First-principles data

Task: estimate the PBEsol result for the (001) surface plane of CrB-type tantalum monoboride (9.4 Å film).
Answer: γ<sub>surf</sub> 3.80 J m-2

Q: What does PBEsol give for the (10-10) surface plane of InN<sub>2</sub>Sc (R-3m, rhombohedral) (4.7 Å film)?
A: The γ<sub>surf</sub> is 2.47 J m-2.

Task: estimate the PBEsol result for the (10-10) surface plane of wurtzite gallium monoarsenide (14.1 Å film) (remark: doubtful: it includes the strain energy of another functional's geometry).
Answer: γ<sub>surf</sub> 0.58 J m-2
In experiments on GaAs (zinc-blende, F-43m), the surface energy is 0.86 J/m² ((110) face).

Task: estimate the vdW-DF2 result for the (110) surface plane of pyrite iridium(IV) oxide (5.2 Å film) (remark: doubtful: it includes the strain energy of another functional's geometry).
Answer: γ<sub>surf</sub> 1.99 J m-2

Q: What does PBE give for the (11-20) surface of SnGe2Se3 (P3m1) (8.0 Å film) (remark: doubtful: it includes the strain energy of another functional's geometry)?
A: The γ<sub>surf</sub> is 0.17 J m-2.

Task: estimate the PBE result for the (010) surface plane of GePd<sub>2</sub>Si (Pmc2<sub>1</sub>, orthorhombic) (6.3 Å film).
Answer: γ<sub>surf</sub> 1.35 J m-2

Q: What does LDA give for the (11-20) surface plane of sodium ferrite (R-3m, rhombohedral) (7.1 Å film)?
A: The γ<sub>surf</sub> is 1.50 J m-2.

Task: estimate the PBEsol result for the (11-20) surface plane of Mg<sub>3</sub>O<sub>4</sub>Zn (R-3m, rhombohedral) (4.5 Å film).
Answer: γ<sub>surf</sub> 2.23 J m-2

Q: What does r2SCAN+rVV10 give for the (010) surface plane of B<sub>2</sub>ScV (P2<sub>1</sub>/m, monoclinic) (6.1 Å film) (remark: doubtful: it includes the strain energy of another functional's geometry)?
A: The γ<sub>surf</sub> is 2.91 J m-2.

Q: What does PBEsol give for the (100) surface of VMoNi4 (C2/m) (6.3 Å film) (remark: doubtful: it includes the strain energy of another functional's geometry)?
A: The γ<sub>surf</sub> is 2.59 J m-2.

Task: estimate the PBE result for the (010) surface of Ta2VC3 (Immm) (4.4 Å film) (remark: doubtful: it includes the strain energy of another functional's geometry).
Answer: γ<sub>surf</sub> 1.63 J m-2

Task: estimate the PBE result for the (010) surface plane of froodite (Bi<sub>2</sub>Pd) (4.3 Å film).
Answer: γ<sub>surf</sub> 0.57 J m-2

Q: What does rVV10 give for the (001) surface plane of sellaite (magnesium difluoride) (10.7 Å film) (remark: doubtful: it includes the strain energy of another functional's geometry)?
A: The γ<sub>surf</sub> is 1.19 J m-2.

Task: estimate the PBE+D3 result for the (110) surface plane of gallium(III) antimonide (4.4 Å film) (remark: doubtful: it includes the strain energy of another functional's geometry).
Answer: γ<sub>surf</sub> 0.52 J m-2

Q: What does MEAM (force field) give for the (11-20) surface plane of CoCu (P-6m2, hexagonal) (7.4 Å film)?
A: The γ<sub>surf</sub> is 1.69 J m-2.

Q: What does PET-MAD-S 1.6+D3(BJ) (machine-learned potential) give for the (010) surface plane of Al<sub>2</sub>As<sub>3</sub>In<sub>2</sub>P (Cm, monoclinic) (4.1 Å film)?
A: The γ<sub>surf</sub> is 0.71 J m-2.